Calculated properties

Crystal	Symmetry	Case	Functional	Remark	Static dielectric constant κ	measured
altaite (PbTe)	-	uniaxial [111] strain of +1.2%	SG4	doubtful	148.4	unstrained PbTe (rock salt, Fm-3m): static permittivity 414
Sr2ZnO2Br2	#12	(100)-plane biaxial strain: +0.5%	r²SCAN	-	11.0	-
InPS3Se	#1	-	PBEsol	-	10.1	-
InGaAl2Sb4	#82	-	PBEsol	doubtful	16.3	-